Simulation summary

gas-phase dissociation Ni(CO)2(NCMe) → Ni(CO)(NCMe) + CO, NCMe: acetonitrile; r²SCAN-D4//ωB97X-D3(BJ) (remark: not checked against measurements); bond dissociation energy at 0 K 1.60 eV